DFT results

With r²SCAN+rVV10, we obtain for a gain peak (mostly the antisymmetric deformation of CH3 bonded to Si; the higher in wavenumber of 2 such) in the infrared difference spectrum (after less before, reacting groups only, field normal to the surface, 20 cm-1 line width) of the step SiMe3Cl → SiMe3* + Cl* on uncovered TiN(100) (simulation cell of 1.2 nm²) (remark: not checked against measurements; the product may have lower forms) an infrared intensity gained (per cell, as that of one line of the same height) of 1.1 km/mol. With r²SCAN+rVV10, we obtain for a gain peak (mostly the antisymmetric deformation of CH3 bonded to Si) in the infrared difference spectrum (after less before, reacting groups only, field normal to the surface, 20 cm-1 line width) of the step O-H* + SiMe3(NMe2) → O-SiMe3* + HNMe2 on hydroxylated hexagonal La2O3(0001), with 10.0 OH per nm² (1.2 nm² cell) (remark: not checked against measurements; one of several forms of this termination; the product may have lower forms) an infrared intensity gained (per cell, as that of one line of the same height) of 4.0 km/mol.